Simulation summary

Crystal & Symmetry & Case & Method & Remark & Result \\
\hline
Li3Au & Fm-3m & r2SCAN structure & r²SCAN + Boltzmann transport with a constant relaxation time & this method missed its lab check on Hall coefficients for a constant mean free path; the lattice has imaginary phonons at 295 K in one or more functionals; the mean Hall coefficient's sign depends on the scattering that is assumed & weak-field ordinary Hall coefficient at 295 K 0.783 ×10⁻¹⁰ m³/C \\
cubic Al$_3$Zr & - & relaxed using the r2SCAN functional & r²SCAN + Boltzmann transport with a constant relaxation time & this method missed its lab check on Hall coefficients for a constant mean free path & weak-field ordinary Hall coefficient at 295 K -2.13 ×10⁻¹⁰ m³/C \\
B2 Ir2 Zn1 & I4/mmm & relaxed using the r2SCAN functional & r²SCAN + Boltzmann transport with a constant relaxation time & this method missed its lab check on Hall coefficients for a constant mean free path; so anisotropic that a polycrystal's value can lie far from the mean & ordinary low-field Hall coefficient R$_H$ for B ∥ a at 295 K (negative for electrons) 33.8 ×10⁻¹⁰ m³/C; normal Hall coefficient at 295 K in a weak magnetic field parallel to c (negative for n-type conduction) -1.10 ×10⁻¹⁰ m³/C; low-field ordinary Hall constant at 295 K, averaged over field directions (positive if hole-like) 22.2 ×10⁻¹⁰ m³/C \\
Ta3Ge & I-4 & r2SCAN structure & HSE06 + Boltzmann transport with a constant mean free path & the same calculation in r2SCAN missed its lab check & ordinary low-field Hall coefficient R$_H$ for B ∥ a at 295 K (negative for electrons) 24.1 ×10⁻¹⁰ m³/C; normal Hall coefficient at 295 K in a weak magnetic field parallel to c (negative for n-type conduction) -0.568 ×10⁻¹⁰ m³/C; low-field ordinary Hall constant at 295 K, averaged over field directions (positive if hole-like) 15.9 ×10⁻¹⁰ m³/C \\
YIr3B2 & P6/mmm & r2SCAN structure & r²SCAN + SOC + Boltzmann transport with a constant relaxation time & the same calculation in r2SCAN missed its lab check on Hall coefficients for a constant mean free path; so anisotropic that a polycrystal's value can lie far from the mean & ordinary low-field Hall coefficient R$_H$ for B ∥ a at 295 K (negative for electrons) 4.09 ×10⁻¹⁰ m³/C; normal Hall coefficient at 295 K in a weak magnetic field parallel to c (negative for n-type conduction) -0.185 ×10⁻¹⁰ m³/C; low-field ordinary Hall constant at 295 K, averaged over field directions (positive if hole-like) 2.67 ×10⁻¹⁰ m³/C \\
Hf2 Ni1 & I4/mcm & relaxed using the r2SCAN functional & r²SCAN + SOC + Boltzmann transport with a constant relaxation time & the same calculation in r2SCAN missed its lab check on Hall coefficients for a constant mean free path; a component's sign depends on the scattering that is assumed & ordinary low-field Hall coefficient R$_H$ for B ∥ a at 295 K (negative for electrons) -4.00 ×10⁻¹⁰ m³/C; normal Hall coefficient at 295 K in a weak magnetic field parallel to c (negative for n-type conduction) -0.671 ×10⁻¹⁰ m³/C; low-field ordinary Hall constant at 295 K, averaged over field directions (positive if hole-like) -2.89 ×10⁻¹⁰ m³/C \\
NaCl-type ScBi & - & relaxed using the r2SCAN functional & PBEsol + Boltzmann transport with a constant relaxation time & the same calculation in r2SCAN missed its lab check on Hall coefficients for a constant mean free path; without dispersion, so weakly bound layers or chains may lie too far apart; the mean Hall coefficient's sign depends on the scattering that is assumed & weak-field ordinary Hall coefficient at 295 K 6.99 ×10⁻¹⁰ m³/C \\
CaPd2Al3 & P6/mmm & r2SCAN structure & r²SCAN + Boltzmann transport with a constant relaxation time & this method missed its lab check on Hall coefficients for a constant mean free path; a component's sign depends on the scattering that is assumed & ordinary low-field Hall coefficient R$_H$ for B ∥ a at 295 K (negative for electrons) -0.335 ×10⁻¹⁰ m³/C; normal Hall coefficient at 295 K in a weak magnetic field parallel to c (negative for n-type conduction) -1.21 ×10⁻¹⁰ m³/C; low-field ordinary Hall constant at 295 K, averaged over field directions (positive if hole-like) -0.627 ×10⁻¹⁰ m³/C \\
L10 TiGa & P4/mmm & relaxed using the r2SCAN functional & HSE06 + Boltzmann transport with a constant relaxation time & the same calculation in r2SCAN missed its lab check on Hall coefficients for a constant mean free path & ordinary low-field Hall coefficient R$_H$ for B ∥ a at 295 K (negative for electrons) -0.771 ×10⁻¹⁰ m³/C; normal Hall coefficient at 295 K in a weak magnetic field parallel to c (negative for n-type conduction) -0.357 ×10⁻¹⁰ m³/C; low-field ordinary Hall constant at 295 K, averaged over field directions (positive if hole-like) -0.633 ×10⁻¹⁰ m³/C \\
ScAu2In & Fm-3m & r2SCAN structure & r²SCAN + SOC + Boltzmann transport with a constant relaxation time & the same calculation in r2SCAN missed its lab check on Hall coefficients for a constant mean free path; the mean Hall coefficient's sign depends on the scattering that is assumed & weak-field ordinary Hall coefficient at 295 K -0.836 ×10⁻¹⁰ m³/C \\
Ba1 Ir2 P2 & I4/mmm & relaxed using the r2SCAN functional & LAK + Boltzmann transport with a constant relaxation time & the same calculation in r2SCAN missed its lab check on Hall coefficients for a constant mean free path; a component's sign depends on the scattering that is assumed & ordinary low-field Hall coefficient R$_H$ for B ∥ a at 295 K (negative for electrons) 0.390 ×10⁻¹⁰ m³/C; normal Hall coefficient at 295 K in a weak magnetic field parallel to c (negative for n-type conduction) -1.23 ×10⁻¹⁰ m³/C; low-field ordinary Hall constant at 295 K, averaged over field directions (positive if hole-like) -0.149 ×10⁻¹⁰ m³/C \\
Bi1 In1 & P4/nmm & relaxed using the r2SCAN functional & r²SCAN + Boltzmann transport with a constant relaxation time & this method missed its lab check on Hall coefficients for a constant mean free path; without dispersion, so weakly bound layers or chains may lie too far apart; the mean Hall coefficient's sign depends on the scattering that is assumed & ordinary low-field Hall coefficient R$_H$ for B ∥ a at 295 K (negative for electrons) -9.04 ×10⁻¹⁰ m³/C; normal Hall coefficient at 295 K in a weak magnetic field parallel to c (negative for n-type conduction) -4.80 ×10⁻¹⁰ m³/C; low-field ordinary Hall constant at 295 K, averaged over field directions (positive if hole-like) -7.63 ×10⁻¹⁰ m³/C \\
Al2 Li1 Pd1 & Fm-3m & relaxed using the r2SCAN functional & PBEsol + Boltzmann transport with a constant mean free path & the same calculation in r2SCAN missed its lab check & weak-field ordinary Hall coefficient at 295 K 2.27 ×10⁻¹⁰ m³/C \\
In1 Pt1 & C2/m & relaxed using the r2SCAN functional, b the shortest axis and a the longest & r²SCAN + SOC + Boltzmann transport with a constant relaxation time & the same calculation in r2SCAN missed its lab check on Hall coefficients for a constant mean free path; so anisotropic that a polycrystal's value can lie far from the mean & low-field ordinary Hall constant at 295 K, averaged over field directions (positive if hole-like) 2.10 ×10⁻¹⁰ m³/C \\
Pt3Ga7 & Im-3m & r2SCAN structure & PBEsol + Boltzmann transport with a constant relaxation time & the same calculation in r2SCAN missed its lab check on Hall coefficients for a constant mean free path; the mean Hall coefficient's sign depends on the scattering that is assumed & weak-field ordinary Hall coefficient at 295 K 0.356 ×10⁻¹⁰ m³/C \\
Tl & Im-3m & relaxed using the r2SCAN functional & r²SCAN + SOC + Boltzmann transport with a constant mean free path & the same calculation in r2SCAN missed its lab check; the lattice has imaginary phonons at 295 K in one or more functionals & weak-field ordinary Hall coefficient at 295 K 0.859 ×10⁻¹⁰ m³/C \\
Cu2 La1 Si2 & I4/mmm & relaxed using the r2SCAN functional & PBEsol + Boltzmann transport with a constant relaxation time & the same calculation in r2SCAN missed its lab check on Hall coefficients for a constant mean free path & ordinary low-field Hall coefficient R$_H$ for B ∥ a at 295 K (negative for electrons) 3.24 ×10⁻¹⁰ m³/C; normal Hall coefficient at 295 K in a weak magnetic field parallel to c (negative for n-type conduction) 1.23 ×10⁻¹⁰ m³/C; low-field ordinary Hall constant at 295 K, averaged over field directions (positive if hole-like) 2.57 ×10⁻¹⁰ m³/C \\
Hf1 Ni3 & P6$_3$/mmc & relaxed using the r2SCAN functional & HSE06 + Boltzmann transport with a constant mean free path & the same calculation in r2SCAN missed its lab check; the mean Hall coefficient's sign depends on the scattering that is assumed; so anisotropic that a polycrystal's value can lie far from the mean & ordinary low-field Hall coefficient R$_H$ for B ∥ a at 295 K (negative for electrons) -5.60 ×10⁻¹⁰ m³/C; normal Hall coefficient at 295 K in a weak magnetic field parallel to c (negative for n-type conduction) 9.62 ×10⁻¹⁰ m³/C; low-field ordinary Hall constant at 295 K, averaged over field directions (positive if hole-like) -0.527 ×10⁻¹⁰ m³/C \\
Ti$_2$CdC MAX phase & - & relaxed using the r2SCAN functional & LAK + Boltzmann transport with a constant mean free path & the same calculation in r2SCAN missed its lab check; a component's sign depends on the scattering that is assumed; so anisotropic that a polycrystal's value can lie far from the mean & ordinary low-field Hall coefficient R$_H$ for B ∥ a at 295 K (negative for electrons) 5.88 ×10⁻¹⁰ m³/C; normal Hall coefficient at 295 K in a weak magnetic field parallel to c (negative for n-type conduction) 0.766 ×10⁻¹⁰ m³/C; low-field ordinary Hall constant at 295 K, averaged over field directions (positive if hole-like) 4.17 ×10⁻¹⁰ m³/C \\
Sn3 Sr5 & I4/mcm & relaxed using the r2SCAN functional & r²SCAN + Boltzmann transport with a constant relaxation time & this method missed its lab check on Hall coefficients for a constant mean free path; the structure isn't fully relaxed; its Fermi surface is small, so slight doping could change this greatly; a component's sign depends on the scattering that is assumed & ordinary low-field Hall coefficient R$_H$ for B ∥ a at 295 K (negative for electrons) -676 ×10⁻¹⁰ m³/C; normal Hall coefficient at 295 K in a weak magnetic field parallel to c (negative for n-type conduction) -424 ×10⁻¹⁰ m³/C; low-field ordinary Hall constant at 295 K, averaged over field directions (positive if hole-like) -592 ×10⁻¹⁰ m³/C \\
CrB-type NbB & - & at the r2SCAN equilibrium geometry, lattice constants ordered c < a < b & LAK + Boltzmann transport with a constant relaxation time & the same calculation in r2SCAN missed its lab check on Hall coefficients for a constant mean free path & ordinary low-field Hall coefficient R$_H$ for B ∥ a at 295 K (negative for electrons) -4.87 ×10⁻¹⁰ m³/C; ordinary R$_H$ (B ∥ b, B → 0, 295 K) -4.32 ×10⁻¹⁰ m³/C; normal Hall coefficient at 295 K in a weak magnetic field parallel to c (negative for n-type conduction) -8.95 ×10⁻¹⁰ m³/C; low-field ordinary Hall constant at 295 K, averaged over field directions (positive if hole-like) -6.05 ×10⁻¹⁰ m³/C \\
In1 Pd3 & Pm-3m & relaxed using the r2SCAN functional & HSE06 + Boltzmann transport with a constant mean free path & the same calculation in r2SCAN missed its lab check; the mean Hall coefficient's sign depends on the scattering that is assumed & weak-field ordinary Hall coefficient at 295 K 0.113 ×10⁻¹⁰ m³/C \\
ZrTiAs & I4/mmm & r2SCAN structure & LAK + Boltzmann transport with a constant mean free path & the same calculation in r2SCAN missed its lab check; so anisotropic that a polycrystal's value can lie far from the mean & ordinary low-field Hall coefficient R$_H$ for B ∥ a at 295 K (negative for electrons) 11.6 ×10⁻¹⁰ m³/C; normal Hall coefficient at 295 K in a weak magnetic field parallel to c (negative for n-type conduction) 3.11 ×10⁻¹⁰ m³/C; low-field ordinary Hall constant at 295 K, averaged over field directions (positive if hole-like) 8.80 ×10⁻¹⁰ m³/C \\
Nb$_2$CS MAX phase & - & relaxed using the r2SCAN functional & HSE06 + Boltzmann transport with a constant mean free path & the same calculation in r2SCAN missed its lab check; a component's sign depends on the scattering that is assumed; so anisotropic that a polycrystal's value can lie far from the mean & ordinary low-field Hall coefficient R$_H$ for B ∥ a at 295 K (negative for electrons) 1.44 ×10⁻¹⁰ m³/C; normal Hall coefficient at 295 K in a weak magnetic field parallel to c (negative for n-type conduction) -0.091 ×10⁻¹⁰ m³/C; low-field ordinary Hall constant at 295 K, averaged over field directions (positive if hole-like) 0.932 ×10⁻¹⁰ m³/C \\
Ge5 La2 Ru3 & Ibam & at the r2SCAN equilibrium geometry, lattice constants ordered c < a < b & HSE06 + Boltzmann transport with a constant mean free path & the same calculation in r2SCAN missed its lab check; so anisotropic that a polycrystal's value can lie far from the mean & ordinary low-field Hall coefficient R$_H$ for B ∥ a at 295 K (negative for electrons) 1.11 ×10⁻¹⁰ m³/C; ordinary R$_H$ (B ∥ b, B → 0, 295 K) 61.9 ×10⁻¹⁰ m³/C; normal Hall coefficient at 295 K in a weak magnetic field parallel to c (negative for n-type conduction) -35.1 ×10⁻¹⁰ m³/C; low-field ordinary Hall constant at 295 K, averaged over field directions (positive if hole-like) 9.30 ×10⁻¹⁰ m³/C \\
trigonal BaSi$_2$ & P-3m1 & relaxed using the r2SCAN functional & r²SCAN + Boltzmann transport with a constant relaxation time & this method missed its lab check on Hall coefficients for a constant mean free path & ordinary low-field Hall coefficient R$_H$ for B ∥ a at 295 K (negative for electrons) -5.53 ×10⁻¹⁰ m³/C; normal Hall coefficient at 295 K in a weak magnetic field parallel to c (negative for n-type conduction) -7.37 ×10⁻¹⁰ m³/C; low-field ordinary Hall constant at 295 K, averaged over field directions (positive if hole-like) -6.14 ×10⁻¹⁰ m³/C \\
Cu1 Ge2 La1 & Cmcm & at the r2SCAN equilibrium geometry, lattice constants ordered c < a < b & r²SCAN + Boltzmann transport with a constant relaxation time & this method missed its lab check on Hall coefficients for a constant mean free path; the mean Hall coefficient's sign depends on the scattering that is assumed; so anisotropic that a polycrystal's value can lie far from the mean & ordinary low-field Hall coefficient R$_H$ for B ∥ a at 295 K (negative for electrons) 1.55 ×10⁻¹⁰ m³/C; ordinary R$_H$ (B ∥ b, B → 0, 295 K) 1.93 ×10⁻¹⁰ m³/C; normal Hall coefficient at 295 K in a weak magnetic field parallel to c (negative for n-type conduction) 0.142 ×10⁻¹⁰ m³/C; low-field ordinary Hall constant at 295 K, averaged over field directions (positive if hole-like) 1.21 ×10⁻¹⁰ m³/C \\
ReCoB & Pnma & r2SCAN structure, axes b < a < c & PBEsol + Boltzmann transport with a constant mean free path & the same calculation in r2SCAN missed its lab check; a component's sign depends on the scattering that is assumed; so anisotropic that a polycrystal's value can lie far from the mean & ordinary low-field Hall coefficient R$_H$ for B ∥ a at 295 K (negative for electrons) -1.20 ×10⁻¹⁰ m³/C; ordinary R$_H$ (B ∥ b, B → 0, 295 K) -5.21 ×10⁻¹⁰ m³/C; normal Hall coefficient at 295 K in a weak magnetic field parallel to c (negative for n-type conduction) 0.047 ×10⁻¹⁰ m³/C; low-field ordinary Hall constant at 295 K, averaged over field directions (positive if hole-like) -2.12 ×10⁻¹⁰ m³/C \\
Ga10 La2 Ni1 & I4/mmm & relaxed using the r2SCAN functional & PBEsol + Boltzmann transport with a constant mean free path & the same calculation in r2SCAN missed its lab check; a component's sign depends on the scattering that is assumed; so anisotropic that a polycrystal's value can lie far from the mean & ordinary low-field Hall coefficient R$_H$ for B ∥ a at 295 K (negative for electrons) 9.99 ×10⁻¹⁰ m³/C; normal Hall coefficient at 295 K in a weak magnetic field parallel to c (negative for n-type conduction) -0.348 ×10⁻¹⁰ m³/C; low-field ordinary Hall constant at 295 K, averaged over field directions (positive if hole-like) 6.54 ×10⁻¹⁰ m³/C \\
Li1 Rh1 Sn4 & I4/mcm & relaxed using the r2SCAN functional & r²SCAN + Boltzmann transport with a constant mean free path & this method missed its lab check; a component's sign depends on the scattering that is assumed; may not be converged; the bands' parts of the mean Hall coefficient nearly cancel, so unequal scattering could change even its sign; so anisotropic that a polycrystal's value can lie far from the mean & ordinary low-field Hall coefficient R$_H$ for B ∥ a at 295 K (negative for electrons) -3.63 ×10⁻¹⁰ m³/C; normal Hall coefficient at 295 K in a weak magnetic field parallel to c (negative for n-type conduction) 5.82 ×10⁻¹⁰ m³/C; low-field ordinary Hall constant at 295 K, averaged over field directions (positive if hole-like) -0.481 ×10⁻¹⁰ m³/C \\
MgZn2-type ZrRe$_2$ & - & relaxed using the r2SCAN functional & r²SCAN + Boltzmann transport with a constant mean free path & this method missed its lab check; the bands' parts of the mean Hall coefficient nearly cancel, so unequal scattering could change even its sign & ordinary low-field Hall coefficient R$_H$ for B ∥ a at 295 K (negative for electrons) -0.674 ×10⁻¹⁰ m³/C; normal Hall coefficient at 295 K in a weak magnetic field parallel to c (negative for n-type conduction) 3.30 ×10⁻¹⁰ m³/C; low-field ordinary Hall constant at 295 K, averaged over field directions (positive if hole-like) 0.652 ×10⁻¹⁰ m³/C \\
LaPt4Ge12 & Im-3 & r2SCAN structure & r²SCAN + SOC + Boltzmann transport with a constant relaxation time & the same calculation in r2SCAN missed its lab check on Hall coefficients for a constant mean free path & weak-field ordinary Hall coefficient at 295 K -1.04 ×10⁻¹⁰ m³/C \\